HSE06 hybrid DFT gives K2AgRhBr6 in #164 a calculated minimum direct energy gap of 2.35 eV and a calculated E_gap with SO coupling of 2.25 eV.

Eliashberg theory (on r2SCAN's linear response, with PBEsol's spin-orbit correction) predicts that Ta2Te in P4/nmm has an electronic heat capacity coefficient calculated with r2SCAN, after any correction for spin-orbit interaction of 11.59 mJ/(mol K²), a r2SCAN superconducting critical temperature from the anisotropic Eliashberg equations with any spin–orbit coupling (SOC) correction applied of 6.3 K, a λ of 0.88, an isotropic Eliashberg Tc of 6.1 K, a superconducting gap variation across the Fermi surface (r2SCAN, SOC-corrected where applicable) of 27 % and a London magnetic penetration depth of the defect-free crystal (r2SCAN plus any SOC correction) of 123 nm.

r2SCAN meta-GGA predicts that the (010) surface of BaSrAuSi3 in Fmmm has a workfunction of 1.92 eV.

r2SCAN meta-GGA gives the (111) surface of Zr4Os2N in #227 a γ_surf of 2.28 J/m2.

Meep, on r2SCAN gives Sc2ZnN in Cmcm a WGP extinction ratio at 248 nm of 34.0 dB and a transmission of the wire grid at 248 nm of 44 %.

r2SCAN+rVV10, with independent particles gives Ag2AsSe3 in Imm2 a film k at 193 nm of 1.61, a n (film, λ = 193 nm) of 2.13 and a thickness giving an optical density (OD) of 3 at a wavelength of 193 nm of 65 nm.

HSE06 hybrid DFT predicts that Na6MgCl8 in Fm-3m has a phonon thermal conductivity in the direction of highest conductivity at room temperature from HSE06 Boltzmann transport calculations of 1.22 W m⁻¹ K⁻¹.

linear response in r2SCAN gives SrPd4As2 in Cmmm an electron-phonon mass enhancement parameter λ at the r2SCAN level of 0.76.

r2SCAN meta-GGA gives BaSiO3 in P212121 a B0 of 61 GPa.

r2SCAN meta-GGA predicts that Li2Pd2Ge in #166 has a formation enthalpy of -0.54 eV atom⁻¹.

r2SCAN meta-GGA gives the (10-14) surface of Sc2PS in R-3m a workfunction of 3.20 eV.

r2SCAN+DMFT at 600 K with a fixed double counting predicts that MnCoAl2 in I4/mmm (double counting: fixed, bands: r2scan, kelvin: 600) has a relative change in resistivity for a tenfold reduction in the assumed scattering rate of 26 %, a paramagnetic PF (DMFT, 600 K) of 0.7 μW/(cm K²) and a paramagnetic-state electron thermal conductivity at 600 K from dynamical mean-field theory of 14.4 W m⁻¹ K⁻¹.

HSE06, on the structure from r2SCAN+U, of the electrons alone, at long wavelengths gives MgV2O5 in #63 a n_HSE06 of 1.844 and a HSE06 birefringence of 0.061.

r2SCANh gives γ-Ca2GeO4 a magnetization M of 0.00 μ_B/atom.

the bands' velocities (r2SCAN, with PBEsol's spin-orbit correction) gives Re7B3 in P63mc a plasma energy ħω_p calculated with r2SCAN, including any SOC shift of 2.85 eV.

r2SCAN meta-GGA gives Ti5C4O in R-3m a magnetization M of 0.00 μ_B/atom.

phonons at Γ and the response to a field (r2SCAN+rVV10) gives Ga4Te3 in #58 a total (electronic + ionic) dielectric constant passed to AMSET of 30.4 and an effective polar optical phonon energy of 15 meV.

Boltzmann equation in r2SCAN+rVV10 predicts that In4Sb3As in I-42m has a coherence fraction κC/(κP + κC) at room temperature from r2SCAN BTE calculations of 1.00 % and a mean fractional phonon linewidth at room temperature from r²SCAN Boltzmann transport calculations of 1.30 %.

r2SCAN meta-GGA predicts that CdBeS2 in I-42d has a volume of 19.0 Å³/atom.

r2SCAN+rVV10 gives AgHg2AlTe4 in #82 a theoretical density of 6.70 g/cm3, an E_compound − E_competing phases of 5 meV/atom and an atomisation energy per atom of 2.56 eV atom⁻¹.

r2SCAN+rVV10 gives the (100) surface of TlIn3Se4 in #97 a γ_surf of 0.32 J/m2.

r2SCAN meta-GGA predicts that Ti2Nb3 in #139 has a volume of 17.8 Å³/atom.

r2SCAN+U gives Ba3Fe2O6 in #139 a pressure coefficient of the highest zone-center phonon frequency of 2.57 cm⁻¹ per GPa, a mode Grüneisen parameter of the highest-frequency zone-center phonon of 0.45, a pressure derivative of the highest Raman-active phonon frequency of 2.57 cm⁻¹ per GPa, a minimum Grüneisen parameter of zone-center modes above 50 cm⁻¹ of 0.45, a bulk modulus from hydrostatic compression of 105 GPa and a highest zone-centre vibrational wavenumber excluding the longitudinal-optical (LO) shift of 600 cm⁻¹.

Meep, on r2SCAN gives TaNiAl in #38 a WGP extinction ratio at 365 nm of 28.7 dB and a transmission of the wire grid at 365 nm of 65 %.